DFT results

a-InGaZnO4, O atom (bonded to 2 Ga and 2 Zn; 3.41 Å from the defect) at an O vacancy holding one H (charge +1; as H on metal; the missing O was bonded to 2 Ga and 1 Zn; nearest metals Zn at 2.2 Å, Ga at 2.2 Å, Ga at 2.4 Å, Zn at 2.8 Å and Ga at 3.2 Å) by DFT-r2SCAN (remark: not checked against measurements; a learned potential made the glass; without the cell's charged background, about 0.2 eV higher per unit of positive charge; with the core hole its sign may differ) → ΔE_B(O 1s, initial state) with respect to the pristine-film O average 0.97 eV, defect-induced initial-state shift in the O 1s binding energy of the same atom 0.27 eV